Simulation summary

La2Pd4P3 (space group C2, monoclinic) / r2SCAN meta-GGA / lattice parameter a 5.928 Å / unit-cell edge length b 5.928 Å / lattice parameter c 10.13 Å
YAlSn2 (space group P4/mmm), neutral Al interstitial, 32-atom cell / HSE06 hybrid DFT / density of states N(E) averaged over approximately EF ± 0.4 eV 0.362 states/eV per atom